* amorphous In-Ga-Zn oxide (In:Ga:Zn = 1:3:2), Ga atom (bonded to 4 O; 3.31 Å from the defect) at an O vacancy holding one H (charge +1; as H on metal; the missing O was bonded to 2 In, 1 Ga and 1 Zn; nearest metals In at 2.0 Å, Zn at 2.1 Å, In at 2.4 Å, Ga at 3.0 Å and Ga at 3.3 Å): HSE06 on r2SCAN geometries (remark: such values missed their lab check; a learned potential made the glass) ⁷¹Ga quadrupole coupling C_Q (eQV_zz/h) -15.7 MHz
* F in an interstitial site of the Σ3 (112)[1-10] symmetrical tilt boundary in CsCl-structured IrAl, 0.88 nm² per solute atom: GGA-PBEsol (remark: not checked against measurements) E_seg,min (bulk interstitial reference in IrAl, negative = bound) -2.03 eV